Formula & Symmetry & System & Functional & E_f [eV/atom] \\
\hline
rhombohedral BaNi₂SiO₆ & R3̄m & - & r2SCAN+U & -2.12 \\
orthorhombic copper peroxide (CuO₂) & Pnnm & - & r2SCAN+U & -0.39 \\
orthorhombic Y₂TiAl & Pmma & - & r²SCAN & -0.09 \\
Au4MoO4 & I4/mmm & - & r²SCAN & -0.68 \\
orthorhombic LaAuRuO₄ & Pbcm & - & r²SCAN & -1.73 \\
HfZr2O6 & P21/c & - & r²SCAN & -3.76 \\
triclinic (O₂)Al₂F₈ & P1̄ & - & r2SCAN+rVV10 & -2.63 \\
Sr2Ge2Si & P41212 & - & r²SCAN & -0.61 \\
hexagonal BeV₃N₄ & P6₃mc & - & r²SCAN & -1.21 \\
Ba2MgTeS2 & Pnma & - & r²SCAN & -2.02 \\
CoB2O4 & P1 & - & r2SCAN+U & -2.27 \\
tetragonal LiMn₂IrPt₂ & P4/mmm & - & r²SCAN & -0.42 \\
NiCoIr2O6 & Pmn21 & - & r2SCAN+U & -1.08 \\
triclinic TiSO₄ & P1 & - & r2SCAN+U+rVV10 & -2.22 \\
tetragonal cesium trifluoride (CsF₃) & I4/mcm & - & r²SCAN & -1.56 \\
monoclinic GaZrO₃ & P2₁/c & treated as non-magnetic & r²SCAN & -2.93 \\
trigonal La₃AgO₅ & P3m1 & - & r²SCAN & -3.07 \\
monoclinic Co₂VO₄ & Cm & - & r2SCAN+U & -1.75 \\
HgW3O9 & P63cm & - & HSE06 & -1.91 \\
monoclinic Zr₃W₂O₁₀ & P2₁/c & - & HSE06 & -2.87 \\
monoclinic CuCoO₂ & C2/m & - & r2SCAN+U & -1.01 \\
monoclinic MgGeO₂(OH)₂ & Cm & - & HSE06+D3 & -1.82 \\
V3Se4 & C2/m & - & r2SCAN+rVV10 & -1.05 \\
monoclinic PtSiSb₂ & C2/c & - & r2SCAN+rVV10 & -0.37 \\